Calculated properties

Within HISS, a Si vacancy near the interface of SiO2 on Si0.5Ge0.5(001) strained to Si (0.9 Å into the Si0.5Ge0.5 from interface 1, at a site bonded to 1 Ge + 2 O + 1 Si) (remark: one site in one model; one charge is only metastable; the defect moves or rebonds away from this site; the same calculation in HSE06 missed its lab check) is found to have a transition level above valence band of Si0.5Ge0.5 (-1/-2) of 2.21 eV.

Within HISS, P on Si's site with added H near the interface of pseudomorphic Si0.5Ge0.5 on Si(001) (located in Si, interface 1 at a distance of 3.4 Å) (remark: one site in one model; a metastable level in HSE06; the passivant doesn't stay bonded at the defect; the same calculation in HSE06 missed its lab check) is found to have a transition level above valence band of Si0.5Ge0.5 (+2/+1) of 0.11 eV.